Simulation summary

* zinc blende gallium arsenide (space group No. 216), oxygen in an interstitial position, charge 0: r²SCAN (remark: such values missed their lab check, which had only other elements; one k-point can split like atoms by about 0.3 eV) Ga 2p XPS binding energy shift from the pristine host (initial-state approximation, one atom 4.2 Å away from the defect center) 0.05 eV, Ga 2p XPS binding energy shift from the pristine host (initial-state approximation, one atom 5.0 Å away from the defect center) -0.21 eV
* wurtzite gallium nitride (space group No. 186), oxygen in an interstitial position, charge 0: r²SCAN (remark: such values missed their lab check, which had only other elements) Ga 2p XPS binding energy shift from the pristine host (initial-state approximation, one atom 1.8 Å away from the defect center) 0.00 eV, Ga 2p XPS binding energy shift from the pristine host (initial-state approximation, one atom 1.9 Å away from the defect center) -0.03 eV, average change in gallium 2p binding energy from its perfect-crystal value for 2 atoms 2.7 Å from the defect center (initial-state approximation) -0.10 eV, average change in gallium 2p binding energy from its perfect-crystal value for 2 atoms 2.9 Å from the defect center (initial-state approximation) -0.02 eV, Ga 2p XPS binding energy shift from the pristine host (initial-state approximation, one atom 3.5 Å away from the defect center) 0.04 eV
* beta-gallium(III) oxide (space group No. 12), carbon-for-oxygen substitution adjacent to a fluorine-for-oxygen substitution, charge +1, on the O site with 3 Ga at 1.84 to 1.94 Å: r²SCAN (remark: such values missed their lab check, which had only other elements) Ga 2p XPS binding energy shift from the pristine host (initial-state approximation, one atom 1.4 Å away from the defect center) 0.51 eV, Ga 2p XPS binding energy shift from the pristine host (initial-state approximation, one atom 2.2 Å away from the defect center) 0.07 eV, Ga 2p XPS binding energy shift from the pristine host (initial-state approximation, one atom 2.6 Å away from the defect center) 0.57 eV, Ga 2p XPS binding energy shift from the pristine host (initial-state approximation, one atom 2.8 Å away from the defect center) 0.91 eV, Ga 2p XPS binding energy shift from the pristine host (initial-state approximation, one atom 3.1 Å away from the defect center) 0.00 eV, Ga 2p XPS binding energy shift from the pristine host (initial-state approximation, one atom 3.3 Å away from the defect center) 0.77 eV